r2SCAN0 predicts that ScTlCs2F6 in Fm-3m has a formation energy of -3.41 eV per atom.
r²SCAN gives Ba8Fe3N8 in C2/m a density of 5.43 g/cm³, an energy above competing phases of 38 meV/atom, a cohesive energy of 4.30 eV/atom and a states at Fermi level of 0.17 per eV per atom.
HSE06 gives Ba2CsBr4Cl in I4/mcm a calculated band gap of 5.45 eV.
r²SCAN gives Co5Na4S10 in C2/m a magnetic moment of 0.05 μB per atom.
r²SCAN gives Cs2PbCu4S4 in C2/m a magnetic moment of 0.00 μB per atom.
r2SCAN+rVV10 gives TlGeTe2 in C2/c a formation energy of -0.18 eV per atom.
PBE predicts that cubic perovskite ZnRbF3 in Pm-3m has a calculated least direct gap of 4.87 eV.
r²SCAN predicts that PbCu4Dy in F-43m has a density of 10.65 g/cm³, an energy above competing phases of 129 meV/atom and a states at Fermi level of 0.45 per eV per atom.
r²SCAN gives Ca3As2 in P-3m1 a density of 3.16 g/cm³ and a cohesive energy of 3.76 eV/atom. Experiment gives Ca3As2 (phase not stated) a density of 3.031 g/cm³ (298 K).
r²SCAN predicts that Be2Pt2Y in Fddd has a formation energy of -0.92 eV per atom.
r²SCAN gives ZrMg in Pm-3m a magnetic moment of 0.00 μB per atom.
TASK predicts that Cs2NaBF6 in Amm2 has a calculated excess of the least direct gap over the band gap in TASK of 0.00 eV.
r²SCAN predicts that Pd6As2Se11 in P1 has a formation energy of -0.29 eV per atom.
r²SCAN gives Al2KF7 in I4/mmm a formation energy of -3.52 eV per atom.
r²SCAN predicts that CdMgRb2F6 in P4/mmm has a magnetic moment of 0.00 μB per atom.
PBE predicts that NiP2O6 in C2 has a magnetic moment of 0.00 μB per atom.
r2SCANh predicts that Ca2P3Cl in C2/c has a calculated band gap of 1.71 eV.
r2SCAN+rVV10 gives CaSnO4H2 in P21/c a bulk modulus of 132 GPa.
r2SCAN+U gives CoBiO4 in Imma a magnetic moment of 0.00 μB per atom.
PBEsol, Reuss's bound at 300 K gives AgNaTe in P4/nmm a Reuss bulk modulus at 300 K by PBEsol of 28.2 GPa.
PBE predicts that HfRb2Se3 in Cmcm (spin polarization neglected) has a density of 4.56 g/cm³ and a cohesive energy of 3.99 eV/atom.
r²SCAN predicts that NiCNCl in Immm has a calculated least direct gap of 1.35 eV.
r²SCAN gives SrCaF4 in P4/nmm a formation energy of -4.21 eV per atom.
r²SCAN predicts that ZnBe4Li in F-43m has a density of 3.11 g/cm³, an energy above competing phases of 46 meV/atom, a cohesive energy of 3.07 eV/atom and a states at Fermi level of 0.26 per eV per atom.